Simulation summary

* monoclinic ZrO$_2$, Ca$_{Zr}$–V$_{O}$ complex, charge -1, spin 1/2, on the O site with 3 Zr at a mean 2.09 Å, about C1 symmetry, nucleus: Zr with 6 O at 2.05 to 2.27 Å, 3.48 Å from the atom with the most spin: r2SCAN on HSE06 geometries (remark: hardly checked against measurements for such a metal; much of the isotropic part may be the PAW potential's error; the isotropic part is numerically unsure by about 3 MHz; the orbital term is left out, and may be large; the isotropic part lacks core polarization; in a test radical the isotropic part was over 25% off the all-electron value) isotropic hyperfine parameter a for zirconium-91 -47.9 MHz
* ordered Hf$_{0.5}$Zr$_{0.5}$O$_2$ in Pc, S$_{O}$ center, polar orthorhombic phase, Hf and Zr in alternate (001) planes, charge +1, spin 1/2, on the O site with 2 Hf and 1 Zr at a mean 2.11 Å, about C1 symmetry, nucleus: Zr with 6 O at 2.03 to 2.35 Å and 1 S at 2.50 Å, 2.5 Å from the atom with the most spin: DD-PBE0 on HSE06 geometries (remark: this charge is never the stable one; the isotropic part is numerically unsure by about 3 MHz; the isotropic part lacks core polarization) isotropic hyperfine parameter a for zirconium-91 7.18 MHz
* monoclinic HfO$_2$ in P2$_1$/c, Zr$_{Hf}$–N$_{i}$ complex, charge 0, spin 1/2, about C1 symmetry, nucleus: Zr with 7 O at 2.05 to 2.32 Å and 1 N at 2.73 Å, part of the defect, 2.73 Å from the atom with the most spin: PBEsol on HSE06 geometries (remark: this charge is never the stable one; the isotropic part is numerically unsure by about 3 MHz; the isotropic part lacks core polarization) isotropic hyperfine parameter a for zirconium-91 2.96 MHz